| Compound | System | Functional | Remark | Core-level Ru 3d5/2 binding energy (from the Fermi level, calibrated to one measured line) [eV] | Core-level Ru 3d5/2 binding-energy shift (relative to the substrate's own line) [eV] | Initial-state part of the Ru 3d5/2 shift (relative to the substrate's own line) [eV] | Final-state (screening) part of the Ru 3d5/2 shift (relative to the substrate's own line) [eV] |
|---|---|---|---|---|---|---|---|
| H-covered Ru(0001) (θ = 1 ML, fcc sites) | surface Ru atom (bonded to H and 9 Ru, and to O of the adsorbate; level with the adsorbate-free surface's top heavy atom; one of 3 alike) beside adsorbed atomic O, surface coverage 0.99 nm⁻² | r2SCAN ΔSCF on r2SCAN+rVV10 geometries | at best metastable, as a reacted form is lower; a bond of the surface opens | 280.07 | 0.07 | 0.16 | -0.09 |